amorphous Si85Ti15 oxide was studied in r2SCAN+rVV10 (remark: a learned potential made the glass), where its harmonic phonon specific heat at 500 K equals 0.939 J/g·K and its harmonic phonon specific heat at 600 K equals 0.999 J/g·K.

non-crystalline Bi–Ta–Zr–O (13 at.% Bi, 12.4 at.% Ta, 8 at.% Zr and 66.6 at.% O) was studied in r2SCAN+rVV10 (remark: a learned potential made the glass), where its harmonic phonon specific heat at 100 K equals 0.135 J/g·K, its harmonic phonon specific heat at 150 K equals 0.191 J/g·K, its harmonic phonon specific heat at 200 K equals 0.233 J/g·K, its harmonic phonon specific heat at 250 K equals 0.264 J/g·K, its harmonic phonon specific heat at 300 K equals 0.287 J/g·K and its harmonic phonon specific heat at 400 K equals 0.316 J/g·K.

Within r2SCAN+rVV10, amorphous Si54Mg26Ti20 oxide (remark: a learned potential made the glass) is found to have a harmonic phonon specific heat at 500 K of 0.953 J/g·K and a harmonic phonon specific heat at 600 K of 1.01 J/g·K.

Within r2SCAN+rVV10, non-crystalline AsTeS (atomic ratio As:Te:S = 14:54:32) (remark: a learned potential made the glass) is found to have a harmonic phonon specific heat at 500 K of 0.272 J/g·K and a harmonic phonon specific heat at 600 K of 0.274 J/g·K.

amorphous Si84Zr16 oxynitride with 29% N was studied in r2SCAN+rVV10 (remark: a learned potential made the glass), where its harmonic phonon specific heat at 100 K equals 0.211 J/g·K, its harmonic phonon specific heat at 150 K equals 0.343 J/g·K, its harmonic phonon specific heat at 200 K equals 0.457 J/g·K, its harmonic phonon specific heat at 250 K equals 0.554 J/g·K, its harmonic phonon specific heat at 300 K equals 0.635 J/g·K and its harmonic phonon specific heat at 400 K equals 0.756 J/g·K.

Within r2SCAN, amorphous W77Cu23 (remark: a learned potential made the glass; some cells are partly ordered) is found to have a harmonic phonon specific heat at 100 K of 0.111 J/g·K, a harmonic phonon specific heat at 150 K of 0.134 J/g·K, a harmonic phonon specific heat at 200 K of 0.144 J/g·K, a harmonic phonon specific heat at 250 K of 0.149 J/g·K, a harmonic phonon specific heat at 300 K of 0.152 J/g·K and a harmonic phonon specific heat at 400 K of 0.156 J/g·K.

Within r2SCAN, a-CoZrMoB (atomic ratio Co:Zr:Mo:B = 62:9:6:23) (remark: a learned potential made the glass) is found to have a harmonic phonon specific heat at 500 K of 0.443 J/g·K and a harmonic phonon specific heat at 600 K of 0.451 J/g·K.

amorphous In47Zn27W16Ga10 oxide was studied in r2SCAN+rVV10 (remark: a learned potential made the glass), where its harmonic phonon specific heat at 100 K equals 0.176 J/g·K, its harmonic phonon specific heat at 150 K equals 0.249 J/g·K, its harmonic phonon specific heat at 200 K equals 0.305 J/g·K, its harmonic phonon specific heat at 250 K equals 0.346 J/g·K, its harmonic phonon specific heat at 300 K equals 0.376 J/g·K and its harmonic phonon specific heat at 400 K equals 0.415 J/g·K.

amorphous Ga50Zn27In23 oxide was studied in r2SCAN+rVV10 (remark: a learned potential made the glass), where its harmonic phonon specific heat at 100 K equals 0.201 J/g·K, its harmonic phonon specific heat at 150 K equals 0.291 J/g·K, its harmonic phonon specific heat at 200 K equals 0.361 J/g·K, its harmonic phonon specific heat at 250 K equals 0.413 J/g·K, its harmonic phonon specific heat at 300 K equals 0.451 J/g·K and its harmonic phonon specific heat at 400 K equals 0.499 J/g·K.

non-crystalline Zn–Sn–In–Ga–O (12 at.% Zn, 11.2 at.% Sn, 9.6 at.% In, 7.2 at.% Ga and 59.8 at.% O) was studied in r2SCAN+rVV10 (remark: a learned potential made the glass), where its harmonic phonon specific heat at 100 K equals 0.183 J/g·K, its harmonic phonon specific heat at 150 K equals 0.266 J/g·K, its harmonic phonon specific heat at 200 K equals 0.331 J/g·K, its harmonic phonon specific heat at 250 K equals 0.378 J/g·K, its harmonic phonon specific heat at 300 K equals 0.412 J/g·K and its harmonic phonon specific heat at 400 K equals 0.456 J/g·K.

Within r2SCAN+rVV10, amorphous Si87Al13 oxynitride with 22% N (remark: a learned potential made the glass) is found to have a harmonic phonon specific heat at 100 K of 0.234 J/g·K, a harmonic phonon specific heat at 150 K of 0.387 J/g·K, a harmonic phonon specific heat at 200 K of 0.519 J/g·K, a harmonic phonon specific heat at 250 K of 0.633 J/g·K, a harmonic phonon specific heat at 300 K of 0.728 J/g·K and a harmonic phonon specific heat at 400 K of 0.873 J/g·K.

a-CoNbTaZr (atomic ratio Co:Nb:Ta:Zr = 83:6:6:5) was studied in r2SCAN (remark: a learned potential made the glass), where its harmonic phonon specific heat at 500 K equals 0.347 J/g·K and its harmonic phonon specific heat at 600 K equals 0.350 J/g·K.